First-principles data

Ti2PTe2 (space group R-3m) | r2SCAN+rVV10 | field gradient Vzz (Te): -13.4 ×10²¹ V/m² | field gradient's asymmetry (Te): 0.00
CuPd₂La₃ (space group P4/mmm) | DFT-r2SCAN | electrons per atom (filled shells, La 5d): 2.2 | band centre from the Fermi level (filled shells, La 5d): -2.17 eV | electrons per atom (filled shells, La 4f): 0.2 | band centre from the Fermi level (filled shells, La 4f): -1.93 eV | electrons per atom (filled shells, Pd 4d): 9.2 | band centre from the Fermi level (filled shells, Pd 4d): -3.27 eV